Simulation summary

- bare GaAs(110), Si atom (bonded to N and 3 C) of intact adsorbed SiMe3(NMe2), coverage 0.74 per nm²: HSE06 ΔSCF on r2SCAN+rVV10 geometries (remark: not checked against measurements) core-level Si 2p3/2 binding-energy shift (relative to Si bonded to N and 3 C in gaseous SiMe3(NMe2)) 0.39 eV
- clean Mo(110), reaction Mo(CO)6 → Mo(CO)5* + CO* at a full inhibitor layer of 1,2,4-triazole (bound by triazole → C2H3N3*; 2.6 per nm²), 10 Pa gas pressure, 1.54 nm² cell: transition-state theory on rev-vdW-DF2//r2SCAN+rVV10 (remark: not checked against measurements; from a constrained structure, not a true saddle; other bonds change too; the inhibitors move aside, over an unknown barrier; the top may be a constrained point on the way into the layer; with estimated vibrations) log10 of the net rate per site in s⁻¹, ignoring competing reactions (150 °C) 1.0, log10 of the net rate per site in s⁻¹, ignoring competing reactions (250 °C) 0.5, log10 of the net rate per site in s⁻¹, ignoring competing reactions (350 °C) -0.3